ScAlCO in P6_3mc, No. 186 | r²SCAN | total magnetic moment per atom: 0.0 μB/atom